Computed values

eldfellite (NaFe(SO4)2), at 300 K by r2SCAN+U → frequency below which heat is carried (90%) 264 cm-1
RbAg2ReCl8 (P-1) by DFT-r2SCAN → Curie temperature 99 K, mean field temperature 127 K, Curie Weiss temperature 127 K, magnon bandwidth 53 meV, spin wave stiffness 328 meV Å², exchange stiffness 0.87 pJ/m
SrCa2LaPt (P4/mmm) by DFT-r2SCAN → field gradient Vzz (La) -8.48 ×10²¹ V/m², quadrupole coupling size (La) 42.3 MHz, highest NQR line (La) 9.06 MHz
CaCr(PO4)2 (C2/m) by r2SCAN + SOC → orbital moments (spins along [1 0 0.84], Cr) -0.047 μB, orbital moments (spins along [2 0 −3], Cr) -0.028 μB
Pd2CuAu2 (C2/m) by DFT-r2SCAN → field gradient's asymmetry (Pd) 0.10
CuNb3O8 (P21/c), C on O's site, site 4e at 0.35 0.6 0.54, in the growth that favours it most by r2SCAN with HSE06 band edges (remark: further charges may be stable) → formation energy with Fermi level in mid gap 5.84 eV
LaSc2Ni9 (R-3m) by r2SCAN + SOC → orbital moments (spins along c, La) -0.005 μB, orbital moments (spins along a, La) -0.004 μB
ordered Ba1.5Sr0.5Ge (Ibam) by HSE06 + SOC → undoped Seebeck coefficient (b, 300 K) 15 μV/K
Ti2Rh5Au (Pbam), 197Au Mössbauer spectrum by DFT-r2SCAN → quadrupole splitting (Au) -0.71 mm/s, field gradient Vzz (Au) -6.63 ×10²¹ V/m², field gradient's asymmetry (Au) 0.26
Bi7Nb3O18 (P1), missing niobium atom (VNb), site 1a at 0.43 0.96 0.41, in the growth that favours it most by r2SCAN with HSE06 band edges (remark: further charges may be stable) → formation energy with Fermi level at valence band top (charge -1) 6.26 eV, formation energy with Fermi level at valence band top (charge -2) 7.69 eV, formation energy with Fermi level at valence band top (charge -3) 9.00 eV, formation energy with Fermi level at valence band top (charge -4) 10.23 eV, formation energy with Fermi level at valence band top (charge -5) 11.01 eV
Y3WB7 (Cmcm), holes by HSE06 + SOC → Seebeck coefficient at 600 K (doping 1e+20 per cm³) -7 μV/K
Ba6SnNb4O18 (R-3m), tin-on-niobium antisite (SnNb), site 6c at 0 0 0.28, in the growth that favours it most by r2SCAN with HSE06 band edges → formation energy with Fermi level at valence band top (charge 0) 1.53 eV, formation energy with Fermi level at valence band top (charge -1) 2.33 eV
ZnSeO3·H2O (P21/c) by r2SCAN+rVV10 and r2SCAN → electron polaron mass 17 m_e
SnVSe2 (P63/mmc) by r2SCAN + SOC → magnetic anisotropy constant 0.10 MJ/m³, magnetic anisotropy energy 0.058 meV per magnetic atom
Cs3PaPu2Se6 (C2/m) by DFT-HSE06 → calculated band gap 0.38 eV
Hf3Fe2In (P4/mmm) by r2SCAN + SOC → orbital moments (spins along c, In) 0.003 μB, orbital moments (spins along a, In) -0.002 μB
beta-Li3TaO4, holes by r2SCAN + SOC → highest power factor over relaxation time (300 K) 15 ×10¹⁰ W/(m K² s), highest power factor over relaxation time (600 K) 22 ×10¹⁰ W/(m K² s), highest power factor over relaxation time (900 K) 23 ×10¹⁰ W/(m K² s)
IrWO6 (P21/c), Mössbauer signal from 193Ir nuclei by DFT-r2SCAN → quadrupole splitting (Ir) -0.10 mm/s, field gradient Vzz (Ir) -0.60 ×10²¹ V/m², field gradient's asymmetry (Ir) 0.72
Zn3(AsO4)2 (P21/c), holes by HSE06 + SOC → highest power factor over relaxation time (900 K) 15 ×10¹⁰ W/(m K² s)
CaAlAsO (P63mc) by DFT-r2SCAN → refractive indices for light polarised (across c) 2.530, refractive indices for light polarised (along c) 2.150
NaTeF6 (P312) by DFT-r2SCAN → electron mass (in the ab plane) 7.0 m_e, electron mass (along c) 8.3 m_e
MgMnTe2 (P-4m2) by r2SCAN + SOC → orbital moments (spins along c, Mn) 0.025 μB, orbital moments (spins along a, Mn) 0.025 μB
ThNF (R-3m), gadolinium substitutional on thorium (GdTh), in the growth that favours it most by r2SCAN with HSE06 band edges → formation energy with Fermi level at valence band top (charge 0) 1.83 eV, formation energy with Fermi level at valence band top (charge -1) 1.88 eV
FePd3Au2 (Cmmm) by r2SCAN + SOC → magnetic anisotropy constant 0.39 MJ/m³, magnetic anisotropy energy 0.22 meV per magnetic atom, magnetic anisotropy field 1.8 T, magnetic hardness parameter 1.31, bound on the energy product 57 kJ/m³